{"compound": "Pb4CdSTe4", "space_group": "R-3m", "system": "+3% uniaxial strain along [1-100]", "method": "LDA", "energy relative to the unstrained cell [meV/atom]": 4.283, "uniaxial stress, positive in tension [GPa]": 1.525}
{"compound": "famatinite Cu₃SbS₄", "space_group": "I4̄2m, no. 121", "system": "ε_biax = +2.4% in the (100) plane, all other strains zero", "method": "HSE", "energy relative to the unstrained cell [meV/atom]": 10.05, "mean in-plane stress, positive in tension [GPa]": 3.221}
{"compound": "Mg₂Zn₂S₃Te", "space_group": "R3m, no. 160", "system": "-0.75% isotropic strain within the (0001) plane", "method": "SevenNet-l3i5 (machine-learned potential)", "energy relative to the unstrained cell [meV/atom]": 0.752, "mean in-plane stress, positive in tension [GPa]": -0.674}
{"compound": "Cu", "system": "uniaxially strained by -1% along [110]", "method": "GFN1-xTB (tight binding)", "energy relative to the unstrained cell [meV/atom]": 0.302, "uniaxial stress, positive in tension [GPa]": -0.714}
{"compound": "InBiTa2O8", "space_group": "P-1", "system": "+1.6% biaxial strain in the (001) plane, other dimensions held", "method": "r²SCAN", "energy relative to the unstrained cell [meV/atom]": 6.733, "mean in-plane stress, positive in tension [GPa]": 5.036}
{"compound": "HgZnSSe", "space_group": "R3m, no. 160", "system": "ε_biax = -1.5% in the (0001) plane, all other strains zero", "method": "GGA-PBEsol", "energy relative to the unstrained cell [meV/atom]": 4.535, "mean in-plane stress, positive in tension [GPa]": -2.098}
{"compound": "TiTaCo2Si2", "space_group": "Amm2", "system": "-1.2% biaxial strain in the (010) plane", "method": "PET-OMat-S (machine-learned potential)", "energy relative to the unstrained cell [meV/atom]": 1.561, "mean in-plane stress, positive in tension [GPa]": -1.103}
{"compound": "scheelite-type YVO4", "space_group": "I41/a", "system": "-3% biaxial strain in the (100) plane", "method": "MACE-MPA-0+D3(BJ) (machine-learned potential)", "energy relative to the unstrained cell [meV/atom]": 13.75, "mean in-plane stress, positive in tension [GPa]": -5.892}
{"compound": "intermetallic MgWRh₂", "space_group": "P4/mmm, no. 123", "system": "ε_biax = +4.5% in the (100) plane, all other strains zero", "method": "PET-OMAD-S (machine-learned potential)", "energy relative to the unstrained cell [meV/atom]": 63.57, "mean in-plane stress, positive in tension [GPa]": 13.58}
{"compound": "B1 YN", "system": "applied [001]–[110] shear of +3.6%", "method": "SG4", "energy relative to the unstrained cell [meV/atom]": 7.273, "shear stress [GPa]": 4.523}
{"compound": "barium tin oxide Ba₃Sn₂O₇", "space_group": "Cmmm, no. 65", "system": "+1% isotropic strain within the (001) plane", "method": "GGA-PBEsol", "energy relative to the unstrained cell [meV/atom]": 1.535, "mean in-plane stress, positive in tension [GPa]": 1.520}
{"compound": "MgSO₄", "space_group": "I4̄, no. 82", "system": "+1% axial strain along [001] at fixed cross-section", "method": "OFR2", "energy relative to the unstrained cell [meV/atom]": -0.056, "uniaxial stress, positive in tension [GPa]": 0.191}
{"compound": "GeSiC2", "space_group": "P-4m2", "system": "+1% biaxial strain in the (001) plane", "method": "GFN1-xTB (tight binding)", "energy relative to the unstrained cell [meV/atom]": 2.306, "mean in-plane stress, positive in tension [GPa]": 3.111}
{"compound": "alpha-GeTe", "space_group": "R3m, no. 160", "system": "uniaxially strained by +2% along [112̄0]", "method": "MS0", "energy relative to the unstrained cell [meV/atom]": 2.878, "uniaxial stress, positive in tension [GPa]": 1.736}
{"compound": "barium niobium oxide Ba₂Nb₂O₇", "space_group": "C2/m, no. 12", "system": "uniaxially strained by +1.5% along [010]", "method": "r²SCAN", "energy relative to the unstrained cell [meV/atom]": 0.269, "uniaxial stress, positive in tension [GPa]": 0.292}
{"compound": "Pb₂MgSSe₂", "space_group": "Imm2, no. 44", "system": "uniaxially strained by -0.75% along [100]", "method": "optB88-vdW", "energy relative to the unstrained cell [meV/atom]": 0.263, "uniaxial stress, positive in tension [GPa]": -0.516}
{"compound": "hafnium platinum silicide HfPtSi", "space_group": "F4̄3m, no. 216", "system": "uniaxially strained by +2% along [001]", "method": "PET-MAD-S 1.6 (machine-learned potential)", "energy relative to the unstrained cell [meV/atom]": 3.230, "uniaxial stress, positive in tension [GPa]": 2.788}
{"compound": "tantalum oxide Ta₂O₅", "space_group": "Pmmn, no. 59", "system": "uniaxially strained by -3% along [010]", "method": "GGA-PBEsol", "energy relative to the unstrained cell [meV/atom]": 9.667, "uniaxial stress, positive in tension [GPa]": -7.401}
{"compound": "gamma-InSe", "space_group": "R3m", "system": "+1.12% shear strain between [1-100] and [11-20]", "method": "r²SCAN+rVV10", "energy relative to the unstrained cell [meV/atom]": 0.276, "shear stress [GPa]": 0.268}
{"compound": "zinc-blende CdTe", "space_group": "F-43m", "system": "+1% uniaxial strain along [001]", "method": "PET-OMat-S (machine-learned potential)", "energy relative to the unstrained cell [meV/atom]": 0.276, "uniaxial stress, positive in tension [GPa]": 0.229}
{"compound": "Ge₂Si", "space_group": "I4₁/amd, no. 141", "system": "+1% isotropic strain within the (110) plane", "method": "MS2", "energy relative to the unstrained cell [meV/atom]": 2.117, "mean in-plane stress, positive in tension [GPa]": 1.518}
{"compound": "strontium calcium sulfide SrCaS₂", "space_group": "P4/mmm, no. 123", "system": "ε_biax = +3% in the (001) plane, all other strains zero", "method": "r²SCAN+D3(BJ)", "energy relative to the unstrained cell [meV/atom]": 19.17, "mean in-plane stress, positive in tension [GPa]": 3.850}
{"compound": "chalcopyrite CuGaTe₂", "system": "uniaxially strained by +3% along [100]", "method": "PET-OMat-S (machine-learned potential)", "energy relative to the unstrained cell [meV/atom]": 3.308, "uniaxial stress, positive in tension [GPa]": 1.272}
{"compound": "zinc-blende BeS", "space_group": "F-43m", "system": "-1.5% biaxial strain in the (111) plane, other dimensions held", "method": "r²SCAN", "energy relative to the unstrained cell [meV/atom]": 5.461, "mean in-plane stress, positive in tension [GPa]": -4.029}